| compound | system | theory | remark | result |
|---|---|---|---|---|
| amorphous InGaZnO4 of low density (5.24 g/cm³) | In atom (neighbours O at 2.04, 2.09, 2.16, 2.21, 2.38 and 2.43 Å; nearest metal Ga at 3.07 Å), defect-free, quenched sample 7 | HSE06 ΔSCF on r2SCAN geometries | not checked against measurements; a learned potential made the glass | In 3d binding energy relative to the average for indium in the defect-free film -0.16 eV |
| Ga-doped Si (Fd-3m, 9.2×10²⁰ cm⁻³, 1.85 at.% substitutional Ga) | non-SOC calculation, ordered array of neutral impurities, host at its undoped r2SCAN lattice constants | LAK on r2SCAN geometries | not checked against measurements | energy shift upon doping of the lowest component of the split valence band maximum -0.586 eV; spectral weight of the lowest sublevel of the split valence band edge 11 %; change in energy with doping of the next-to-lowest level arising from valence band edge splitting 0.184 eV; spectral weight carried by the second-lowest component of the split valence band maximum 88 % |
| amorphous SiO2 with 4.1 OH groups/nm² | C atom (in a molecule with no bond to the surface; bonded to 3 H and C) of intact adsorbed HexSH, adsorption density 0.69 nm⁻² | r2SCAN on r2SCAN+rVV10 geometries | one small patch, and a learned potential made the glass; the surface is metastable, as it has a lower form | ground-state partial charge on C from Bader analysis -0.01 e; Bader charge on C in the core-hole state, including the charge of the hole -1.12 e; extra electrons in the adsorbate's Bader volumes with the core hole relative to the ground state (overestimate of charge transfer) 0.04 |
| gas-phase reaction Al(N(CH3)2)2Cp → AlH(N(CH3)2)Cp + CH3NCH2 | - | ωB97M-V//PBE0-D3(BJ) | this method missed its lab check on main-group barriers | Eyring activation enthalpy at 298 K (single step) 179.0 kJ mol⁻¹ |